[PBEsol on HSE06 geometries] wurtzite GaN [P63mc], Be on Ga's site next to P on N's site, charge 0, spin 1/2, about Cs symmetry, nucleus: Ga with 4 N at 1.97 to 1.98 Å, 3.14 Å from the atom with the most spin: quadrupole coupling eQVzz/h of ⁶⁹Ga = 6.60 MHz, net spin on the atom (in its Voronoi cell) = 0.000 electrons
[HSE] beta-gallium oxide, K_Ga, charge -1, spin 1/2, on the Ga site with 6 O at a mean 2.00 Å, about C1 symmetry, nucleus: Ga with 6 O at 1.95 to 2.08 Å, 2.08 Å from the atom with the most spin (remark: this charge is never the stable one): quadrupole coupling eQVzz/h of ⁶⁹Ga = -19.1 MHz, field-gradient asymmetry η = 0.86, net spin on the atom (in its Voronoi cell) = -0.005 electrons, net s spin on the atom (in its PAW sphere) = -0.002 electrons, net p spin on the atom (in its PAW sphere) = -0.005 electrons